Computed values

Q: What does optB88-vdW//r2SCAN+rVV10 give for the reaction [C2H3O2]* + Hf(NEtMe)4 → NEtMe* + [C2H3O2]Hf(NEtMe)3 (Hf(NEtMe)4 = tetrakis(ethylmethylamido)hafnium) at a full inhibitor layer of acetic acid (bound by AcOH + OH* → C2H3O2* + H2O; 3.4 per nm²) on amorphous SiO2 with 4.1 OH per nm² (1.45 nm² cell) (remark: not checked against measurements; an unconfirmed saddle; one patch of a glass that a learned potential made; the slab has a lower form)?
A: The E$_{TS}$ − E(separated reactants) is -0.61 eV and the ΔE‡ (from the adsorbed state) is 0.69 eV.

Task: estimate the r2SCAN+rVV10 result for the reaction Ru(tmm)(CO)3 → Ru(tmm)(CO)2* + CO* (Ru(tmm)(CO)3 = tricarbonyl(trimethylenemethane)ruthenium) at a full inhibitor layer of (dimethylamino)trimethylsilane (bound by SiMe3(NMe2) → SiC5H14N* + ½ H2; 2.0 per nm²) on clean tungsten (110) surface (1.48 nm² cell) (remark: not checked against measurements; the inhibitors move aside, over an unknown barrier; the top may be a constrained point on the way into the layer).
Answer: E$_{TS}$ − E(separated reactants) 0.99 eV and ΔE$_{TS}$, inhibited minus uninhibited surface, each at its best site 6.72 eV

Q: What does HSE06-D3(BJ)//r2SCAN+rVV10 give for the reaction Mo(C6H6)* + H2 → MoH(C6H6)* + H* (with that H on an atom that held the fragment, with further changes of bonds) on amorphous Si3N4 with 4.3 NH2 and 4.3 NH per nm², carrying the product of Mo(C6H6)2 → Mo(C6H6)* + C6H6 (1.16 nm² cell) (remark: not checked against measurements; a lower path may exist; its edge-sharing tetrahedra may be unusually reactive; one patch of a glass that a learned potential made; the precursor's own reaction is doubtful; the slab has a lower form)?
A: The E$_{TS}$ − E(separated reactants) is 1.39 eV.

Task: estimate the optB88-vdW//r2SCAN+rVV10 result for the reaction HfCl4 → HfCl4* (between the inhibitors) at a full inhibitor layer of acetylacetone (enol) (bound by Hacac → C5H7O2* + ½ H2; 3.4 per nm²), less one molecule per cell, on bare (100) face of TiN (1.78 nm² cell) (remark: not checked against measurements; the top may be a constrained point on the way into the layer).
Answer: E$_{TS}$ − E(separated reactants) -0.94 eV

Q: What does rev-vdW-DF2//r2SCAN+rVV10 give for the reaction O-H* + HfCl4 → O-HfCl3* + HCl at a full inhibitor layer of butylphosphonic acid (bound by BuPO3H2 + OH* → PC4H10O3* + H2O; 4.7 per nm²), less one molecule per cell, on amorphous Ta$_{2}$O$_{5}$ film surface with an areal OH density of 4.7/nm² (1.27 nm² cell) (remark: not checked against measurements; an unconfirmed saddle; one patch of a glass that a learned potential made; the reference layer relaxed to a lower form; the slab has a lower form)?
A: The E$_{TS}$ − E(separated reactants) is 0.73 eV, the ΔE‡ (from the adsorbed state) is 2.09 eV and the ΔE$_{TS}$, inhibited minus uninhibited surface, each at its best site is 1.87 eV.

Task: estimate the r2SCAN+rVV10 result for the reaction [C5H7O2]* + Hf(OiPr)4 → OiPr* + [C5H7O2]Hf(OiPr)3* (Hf(OiPr)4 = tetraisopropoxohafnium) at a full inhibitor layer of acetylacetone (enol) (bound by Hacac → C5H7O2* + ½ H2; 2.7 per nm²) on clean copper (111) surface (1.48 nm² cell) (remark: not checked against measurements; an unconfirmed saddle).
Answer: E$_{TS}$ − E(separated reactants) -0.24 eV and ΔE‡ (from the adsorbed state) 0.76 eV

Q: What does rev-vdW-DF2//r2SCAN+rVV10 give for the reaction MoCp2H2 → MoH(C5H5)2* + H* (MoCp2H2 = bis(cyclopentadienyl)dihydridomolybdenum) at a full inhibitor layer of butanethiol (bound by BuSH → C4H9S* + ½ H2; 5.9 per nm²) on bare Mo(110) (1.54 nm² cell) (remark: not checked against measurements; the inhibitors move aside, over an unknown barrier; the top may be a constrained point on the way into the layer)?
A: The E$_{TS}$ − E(separated reactants) is 3.52 eV and the ΔE$_{TS}$, inhibited minus uninhibited surface, each at its best site is 6.43 eV.

Q: What does optB88-vdW//r2SCAN+rVV10 give for the reaction O-H* + MoO2Cl2 → O-MoO2Cl* + HCl at a full inhibitor layer of CF3C2H4SH (bound by CF3C2H4SH + OH* → C3H4SF3* + H2O; 2.7 per nm²) on amorphous Al$_{2}$O$_{3}$ film surface with an areal OH density of 7.2/nm² (1.11 nm² cell) (remark: not checked against measurements; an unconfirmed saddle; one patch of a glass that a learned potential made; the slab has a lower form)?
A: The E$_{TS}$ − E(separated reactants) is -0.07 eV and the ΔE‡ (from the adsorbed state) is 1.36 eV.

Task: estimate the r2SCAN+rVV10 result for the reaction Si-CH3 + HF → Si-F + CH4 of one molecule with one Si-CH3 bond in amorphous hydrogenated silicon carbide (a-SiC:H) containing 42 at.% hydrogen (Si$_{40}$C$_{44}$H$_{60}$ model) (lowest found in a search over such bonds) (remark: barely checked against measurements; the glass is a bond-switching model; probably about 0.2 eV too low, to judge by coupled cluster on molecules).
Answer: transition-state energy relative to the gas-phase molecule and pristine glass 1.10 eV

Task: estimate the r2SCAN+rVV10 result for the reaction Hf(NMe2)4 → Hf(NMe2)3* + NMe2* (Hf(NMe2)4 = tetrakis(dimethylamido)hafnium) at a full inhibitor layer of butanethiol (bound by BuSH → C4H9S* + ½ H2; 5.4 per nm²) on clean platinum (111) surface (1.67 nm² cell) (remark: not checked against measurements; a surface atom is drawn up, over an unknown barrier; from a constrained structure, not a true saddle).
Answer: E$_{TS}$ − E(separated reactants) 2.97 eV, ΔE‡ (from the adsorbed state) 3.60 eV and ΔE$_{TS}$, inhibited minus uninhibited surface, each at its best site 6.36 eV

Q: What does rev-vdW-DF2//r2SCAN+rVV10 give for the reaction Ru(C6H6)(chd) → Ru(chd)* + C6H6* (Ru(C6H6)(chd) = (benzene)(1,3-cyclohexadiene)ruthenium) at a full inhibitor layer of aniline (bound by aniline → C6H6N* + ½ H2; 1.9 per nm²) on clean ruthenium (0001) surface (1.57 nm² cell) (remark: not checked against measurements; from a constrained structure, not a true saddle; the inhibitors move aside, over an unknown barrier; the top may be a constrained point on the way into the layer)?
A: The E$_{TS}$ − E(separated reactants) is 0.48 eV and the ΔE$_{TS}$, inhibited minus uninhibited surface, each at its best site is 3.04 eV.

Q: What does r2SCAN+rVV10 give for the reaction B-O + HF → B-F + H-O of one molecule with one B-O bond in BSG (Si$_{30}$B$_{8}$O$_{72}$, B:Si = 4:15) (at one 1.36 Å bond picked as typical, with the attacked B bonded to 3 O, and the leaving O to 1 B and 1 Si at an angle of 125° to the bond) (remark: barely checked against measurements; the glass is a bond-switching model; probably about 0.2 eV too low, to judge by coupled cluster on molecules; the attacked bond doesn't fully break)?
A: The transition-state energy relative to the gas-phase molecule and pristine glass is 0.64 eV and the reaction barrier measured from the molecule's most stable state beside the bond is 1.08 eV.

Q: What does HSE06-D3(BJ)//r2SCAN+rVV10 give for the reaction SiH2(g) + H* → SiH3* (insertion in a surface bond) at a surface Si atom at a step's edge on 4H-SiC(000-1) with bilayer steps and an adsorbed H layer (2.62 nm² cell) (remark: not checked against measurements; a structure isn't fully relaxed)?
A: The saddle-point energy relative to the separated reactants is -1.05 eV.

Q: What does ωB97M-V//r2SCAN+rVV10 give for the reaction O-H* + HfCl4 → O-HfCl3* + HCl at a full inhibitor layer of pyrrole (bound by pyrrole + OH* → C4H4N* + H2O; 3.3 per nm²) on amorphous HfO2 with 6.7 OH per nm² (1.19 nm² cell) (remark: not checked against measurements; from a constrained structure, not a true saddle; one patch of a glass that a learned potential made; the true top may be higher)?
A: The E$_{TS}$ − E(separated reactants) is -0.01 eV, the ΔE‡ (from the adsorbed state) is 1.02 eV and the ΔE$_{TS}$, inhibited minus uninhibited surface, each at its best site is 1.59 eV.

Task: estimate the rev-vdW-DF2//r2SCAN+rVV10 result for the reaction butanal → C4H7O* + H* (by C-H scission) on bare C54-TiSi2(001) (1.57 nm² cell) (remark: r2SCAN+rVV10 missed its lab check on barriers; other bonds change too; the slab has a lower form).
Answer: E$_{TS}$ − E(separated reactants) -1.56 eV

Task: estimate the ωB97M-V//r2SCAN+rVV10 result for the reaction [C2H3O2]* + MoO2Cl2 → Cl* + [C2H3O2]MoO2Cl at a full inhibitor layer of acetic acid (bound by AcOH + OH* → C2H3O2* + H2O; 3.4 per nm²), less one molecule per cell, on amorphous WO$_{3}$ slab with a surface OH density of 4.1 per nm², modeling the native oxide on tungsten (1.46 nm² cell) (remark: not checked against measurements; from a constrained structure, not a true saddle; one patch of a glass that a learned potential made).
Answer: E$_{TS}$ − E(separated reactants) 1.16 eV and ΔE‡ (from the adsorbed state) 2.00 eV